First-principles data

According to rev-vdW-DF2//r²SCAN+rVV10, the reaction ZrBr3* + F* + HBr(g) → ZrBr4* + HF(g) at a top Zr atom (originally bonded to 6 F) on β-phase ZrF4(100) (1.54 nm² supercell) (remark: not checked against measurements; a state may be metastable) has a reaction energy of the ligand's uptake of 0.95 eV.

According to ωB97M-V//r²SCAN+rVV10, the reaction Al(acac)2* + F* + Sn(acac)2(g) → Al(acac)3* + SnF(acac)(g) at a top Al atom (originally bonded to 2 O and 2 F) on amorphous-phase Al2O3, θ(F) = 7.2 nm⁻² (1.11 nm² supercell) (remark: not checked against measurements; a state may be metastable; crowded by its periodic images; one patch of a glass that a learned potential made; the surface is metastable, as it has a lower form) has a reaction energy of the ligand's uptake of 0.29 eV.

According to RPBE//r²SCAN+rVV10, the reaction Hf(CF3COO)* + CF3COOH(g) → Hf(CF3COO)2* + H* (on O) at a top Hf atom (originally bonded to 5 O) on clean surface of amorphous HfO2 (1.19 nm² supercell) (remark: not checked against measurements; a state may be metastable; one patch of a glass that a learned potential made) has a reaction energy of the ligand's uptake of -0.37 eV.

At the r²SCAN+rVV10 level, the reaction Ga(acac)2* + Hacac(g) → Ga(acac)3* + H* (on O) at a top Ga atom (originally bonded to 3 O) on clean (010)-oriented β-Ga2O3 slab (1.37 nm² supercell) (remark: not checked against measurements; a state may be metastable; crowded by its periodic images; the surface is metastable, as it has a lower form) shows a reaction energy of the ligand's uptake of -2.29 eV.

According to HSE06-D3(BJ)//r²SCAN+rVV10, the reaction Al* + F* + Sn(acac)2(g) → Al(acac)* + SnF(acac)(g) at a top Al atom (originally bonded to 5 F) on amorphous AlF3 (1.39 nm² cell) (remark: not checked against measurements; one site of one small amorphous model) has a reaction energy of the ligand's uptake of -0.68 eV.

According to rev-vdW-DF2//r²SCAN+rVV10, the reaction Ga(CH3)2* + F* + Al(CH3)3(g) → Ga(CH3)3* + AlF(CH3)2(g) at a top Ga atom (originally bonded to 5 F) on amorphous GaF3 (1.39 nm² cell) (remark: not checked against measurements; a state may be metastable; one site of one small amorphous model) has a reaction energy of the ligand's uptake of -0.77 eV.

At the r²SCAN+rVV10 level, the reaction Zn(dmae)* + Hdmae(g) → Zn(dmae)2* + H* (on O) (dmae = 2-dimethylaminoethoxide) at a top Zn atom (originally bonded to 3 O) on ZnO(10-10) (wurtzite, P6_3mc, bare surface) (1.34 nm² supercell) (remark: not checked against measurements; crowded by its periodic images) shows a reaction energy of the ligand's uptake of -2.54 eV.

At the rev-vdW-DF2//r²SCAN+rVV10 level, the reaction Hf* + F* + H2(g) → HfH* + HF(g) at a top Hf atom (originally bonded to 6 F) on amorphous HfF4 (1.39 nm² cell) (remark: not checked against measurements; one site of one small amorphous model) shows a reaction energy of the ligand's uptake of 2.27 eV.